First-principles data

## Ba2Au3Zn4Ge [P-4m2], Ag substituting for Au (5-fold site), 6.67% Ag
r2SCAN meta-GGA results
average DOS within approximately ±0.4 eV of the Fermi level: 0.453 states/eV per atom

## MgSc$_5$ [No. 187]
DFT (PBEsol) results
average DOS within approximately ±0.4 eV of the Fermi level: 1.616 states/eV per atom

## PdAl$_4$Si [No. 141], neutral Al vacancy, supercell size: 48 atoms
DFT (PBEsol) results
average DOS within approximately ±0.4 eV of the Fermi level: 0.287 states/eV per atom

## Sc4TaN5 [Immm]
r2SCAN meta-GGA results
average DOS within approximately ±0.4 eV of the Fermi level: 0.185 states/eV per atom

## Zr2Ti3CrN6 [C2/m], neutral Ti vacancy (site 1 of 2), 24-atom cell
r2SCAN meta-GGA results
average DOS within approximately ±0.4 eV of the Fermi level: 0.316 states/eV per atom
spin polarization near E$_F$: -4.20 %
net spin magnetization integrated over the cell: 4.431 μB
largest local magnetic moment (spin contribution): 2.486 μB

## YZr$_2$Pt$_9$ [No. 123], neutral Pt vacancy (site 1 of 4), supercell size: 24 atoms
vdW-DF2 results
remark: doubtful: the result may owe much to the strain of another method's geometry
average DOS within approximately ±0.4 eV of the Fermi level: 0.341 states/eV per atom

## TaWSi4 [C2/m], Sb substituting for Si (next to 5 Si, 4 Ta and 1 W), 1 in 24
HSE06 hybrid DFT results
average DOS within approximately ±0.4 eV of the Fermi level: 0.199 states/eV per atom

## body-centered cubic gold, Ni on a lattice site, dopant: Ni, 6.25%
r2SCAN meta-GGA results
average DOS within approximately ±0.4 eV of the Fermi level: 0.398 states/eV per atom

## Pt3Se4Te2 [R3], As substituting for Te (site 2 of 2), 1 in 8
TM results
average DOS within approximately ±0.4 eV of the Fermi level: 0.284 states/eV per atom

## L12 Ni3Ge [Pm-3m], Ga substituting for Ge, 12.5% Ga
r2SCAN meta-GGA results
average DOS within approximately ±0.4 eV of the Fermi level: 0.721 states/eV per atom

## MgLa$_2$Pt$_3$Zn$_4$ [No. 115], neutral La-on-Zn antisite (site 2 of 3), supercell size: 30 atoms
SOGGA results
average DOS within approximately ±0.4 eV of the Fermi level: 0.556 states/eV per atom

## V2MoSe6 [P-1], W substituting for Mo, 1 in 4
rev-vdW-DF2 results
average DOS within approximately ±0.4 eV of the Fermi level: 0.455 states/eV per atom

## Sr$_3$Rh$_8$B$_6$ [No. 69]
HSE12s results
average DOS within approximately ±0.4 eV of the Fermi level: 0.213 states/eV per atom

## Co$_2$ZrSi$_2$ [No. 139]
TPSS results
average DOS within approximately ±0.4 eV of the Fermi level: 0.554 states/eV per atom

## ordered Ga$_{1.5}$Al$_{0.5}$NSb [No. 1], neutral Ga vacancy (site 1 of 6), supercell size: 32 atoms
DFT-LDA results
average DOS within approximately ±0.4 eV of the Fermi level: 0.210 states/eV per atom

## GaB$_4$P$_5$ [No. 160], Sn replacing Ga, 1/4 substitution
MVS results
average DOS within approximately ±0.4 eV of the Fermi level: 0.125 states/eV per atom

## Mo$_2$RuAl$_5$ [No. 123], neutral Al vacancy (next to 8 Al and 4 Mo), supercell size: 32 atoms
HSE06 hybrid DFT results
average DOS within approximately ±0.4 eV of the Fermi level: 0.488 states/eV per atom

## CuZn$_2$GaSe$_4$ [No. 160], neutral Cu vacancy, supercell size: 32 atoms
DFT (PBEsol) results
average DOS within approximately ±0.4 eV of the Fermi level: 0.199 states/eV per atom

## Sc$_4$ZrNi$_2$Bi [No. 69]
r2SCAN meta-GGA results
average DOS within approximately ±0.4 eV of the Fermi level: 0.951 states/eV per atom

## Mg$_2$MoPd$_9$ [No. 123], In replacing Mg, 1/8 substitution
optPBE-vdW results
average DOS within approximately ±0.4 eV of the Fermi level: 0.759 states/eV per atom

## Cr$_3$Ir [No. 223], Zn replacing Ir, 1/8 substitution
DFT (PBEsol) results
average DOS within approximately ±0.4 eV of the Fermi level: 1.260 states/eV per atom

## NbRuNiAl [I-4m2], neutral Al-on-Ni antisite, 32-atom cell
HSE12s results
average DOS within approximately ±0.4 eV of the Fermi level: 0.351 states/eV per atom

## L12 MnNi$_3$, Re replacing Ni, 1/24 substitution
DFT (PBEsol) results
remark: doubtful
average DOS within approximately ±0.4 eV of the Fermi level: 1.065 states/eV per atom
spin polarization near E$_F$: 14.63 %
net spin magnetization integrated over the cell: 33.5 μB
largest local magnetic moment (spin contribution): 3.058 μB

## Ru2Rh3CoAl6 [I4/mmm]
HSE12s results
remark: doubtful
average DOS within approximately ±0.4 eV of the Fermi level: 0.187 states/eV per atom

## cobalt sesquiselenide [No. 167]
DFT (PBEsol) results
average DOS within approximately ±0.4 eV of the Fermi level: 0.561 states/eV per atom
modulus of rigidity (Hill average): 62.42 GPa
isotropic Young's modulus in the Voigt–Reuss–Hill (VRH) scheme: 161.8 GPa
C11: 229.0 GPa
C12: 89.47 GPa
C13: 104.2 GPa

## YRh$_3$B$_2$ [No. 191], Al replacing B, 1/12 substitution
r²SCAN+SOC results
average DOS within approximately ±0.4 eV of the Fermi level: 0.353 states/eV per atom

## CoIn4 [R-3m]
SG4 results
average DOS within approximately ±0.4 eV of the Fermi level: 0.473 states/eV per atom

## CuZnBi, Sn replacing Bi in a sheet, 1/8 substitution
DFT (PBEsol) results
remark: doubtful
average DOS within approximately ±0.4 eV of the Fermi level: 0.270 states/eV per atom

## Y$_5$Cu$_4$Ga [No. 123], Ge replacing Ga, 1/4 substitution
DFT-LDA results
average DOS within approximately ±0.4 eV of the Fermi level: 0.781 states/eV per atom

## Ba$_4$Cu$_3$O$_6$Se [No. 229], neutral Ar at an interstitial site, supercell size: 28 atoms
LDA+U results
average DOS within approximately ±0.4 eV of the Fermi level: 0.183 states/eV per atom

## Ti$_3$Ta$_2$NbRu$_6$ [No. 42], Hf replacing Ti (site 3 of 3), 1/6 substitution
DFT (PBEsol) results
average DOS within approximately ±0.4 eV of the Fermi level: 1.063 states/eV per atom

## gamma-trititanium pentaoxide [No. 15], Hf replacing Ti (site 2 of 2), 1/12 substitution
GFN1-xTB (tight binding) results
average DOS within approximately ±0.4 eV of the Fermi level: 1.308 states/eV per atom